First-principles data

| Crystal | Symmetry | System | Functional | Remark | Result |
|---|---|---|---|---|---|
| Cd4 Mg1 S2 Se3 | R3m | - | PBEsol | - | E_f -0.73 eV/atom |
| Cd4ZnSe5 | I-4m2 | - | TASK | - | electron effective mass m* 0.15 m₀ |
| Al1 Cd1 N3 Si1 | P2_1 | - | HSEsol | - | lowest q = 0 optical phonon frequency ν_opt (minus sign if imaginary) 117.3 cm⁻¹ |
| ordered PtIn0.2Al0.8 | P4/mmm | in the unit cell of Rh5InAl4 | optB86b-vdW | - | density of states within about 0.2 eV of the Fermi energy 0.305 states/eV per atom |
| Br3 Cl1 S4 Ti1 Zr1 | P1 | - | r2SCAN+D3(BJ) | - | computed E_gap 1.20 eV |
| beta-Sn | I41/amd | +1% uniaxial strain along [001] | HSE06 | - | lowest q = 0 optical phonon frequency ν_opt (minus sign if imaginary) 48.60 cm⁻¹ |
| Cd1 Ta1 Ti1 | P4/nmm | - | PBEsol | without LO-TO splitting | highest phonon wavenumber at q = 0 (without LO–TO splitting) 248 cm⁻¹ |
| Mo1 Ta2 Zn1 | P4/mmm | - | SG4 | - | E_f -0.07 eV/atom |
| Al6 As5 Sb1 | P3m1 | - | r2SCAN | - | mh* (harmonic average over directions) 0.298 m₀ |
| SrHfCoAs2 | I-4m2 | - | PET-OMat-S (machine-learned potential) | - | G_VRH 25.28 GPa; E_VRH 67.05 GPa; C11 108.3 GPa; C12 52.47 GPa; C13 46.85 GPa; C33 78.88 GPa |
| Br1 Ca4 Cl1 P2 | P2/m | - | GAM | - | speed of sound (shear waves, polycrystal) 2.774 km/s; Debye temperature from elastic constants 305.5 K |
| Cd3 In3 P3 S1 Se2 | Cm | - | PBEsol | - | E_f -0.39 eV/atom |